First-principles data

Calculations on free holes in orthorhombic HfCoP (Pnma, orthorhombic) with r2SCAN + spin-orbit coupling (remark: The undoped crystal's own electrons and holes change the coefficient by 10 μV/K or more up to 10²¹ per cm³ at 300 K, up to 10²¹ at 600 K and up to 10²¹ at 900 K, and the second set's often at heavier doping and lower temperature too. Those values, of which some even have their sign reversed, hang on the overlap, and on giving electrons and holes the same relaxation time. r2SCAN can close a real gap. HSE06 gives these bands no gap) yield a (PF/τ)_max (300 K) of 10 ×10¹⁰ W/(m K² s), a (PF/τ)_max (600 K) of 4.4 ×10¹⁰ W/(m K² s) and a (PF/τ)_max (900 K) of 0.70 ×10¹⁰ W/(m K² s).
Calculations on triclinic ZnCr₂F₁₂ (P1̄, triclinic) with r2SCAN+U+rVV10 and HSE06 yield an optical permittivity ε_opt of 2.77, a phonon contribution to the static permittivity of 3.70, an optical refractive index of 1.66, a double refraction of 0.031, a below-gap reflectance of 0.062 and an electronic polarizability of 15.6 Å³ per formula unit.